Computed values

hybrid DFT (HSE06) run on monoclinic hafnia, titanium dopant on a hafnium site next to a lutetium dopant on a hafnium site (Ti_{Hf}–Lu_{Hf}), charge 0, spin 1/2, about C1 symmetry, nucleus: O with 3 Hf at 2.04 to 2.15 Å, 2.74 Å from the atom with the most spin finished: net p spin on the atom (in its PAW sphere) = 0.032 electrons
hybrid DFT (HSE06) run on m-zirconium dioxide, hafnium dopant on a zirconium site next to an aluminum dopant on a zirconium site (Hf_{Zr}–Al_{Zr}), charge 0, spin 1/2, about C1 symmetry, nucleus: O with 1 Al at 2.11 Å and 2 Zr at 2.32 to 2.33 Å, with the most spin (remark: a lower, rearranged state exists) finished: net p spin on the atom (in its PAW sphere) = 0.703 electrons
hybrid DFT (HSE06) run on wurtzite aluminum nitride, zinc dopant on an aluminum site next to a magnesium dopant on an aluminum site (Zn_{Al}–Mg_{Al}), charge +1, spin 3/2, about C1 symmetry, nucleus: N with 3 Al at 1.88 to 1.92 Å and 1 Zn at 2.02 Å, 6.11 Å from the atom with the most spin (remark: the ground state is unsure) finished: net p spin on the atom (in its PAW sphere) = 0.290 electrons
hybrid DFT (HSE06) run on zinc-blende boron nitride, boron vacancy next to a carbon dopant on a nitrogen site (V_{B}–C_{N}), charge -1, spin 1/2, about Cs symmetry, nucleus: N with 3 B at 1.48 to 1.50 Å, 2.76 Å from the atom with the most spin finished: net p spin on the atom (in its PAW sphere) = -0.034 electrons